Simulation summary

## cubic iridium (Fm-3m), Mg randomly substituted for Ir, concentration of 2.9 per 100 host sites
r2SCAN on PBEsol geometries results
rough share of the projected density of states at the Fermi level (on Ir): 100 %
rough share of the projected density of states at the Fermi level (on Mg): 0.0 %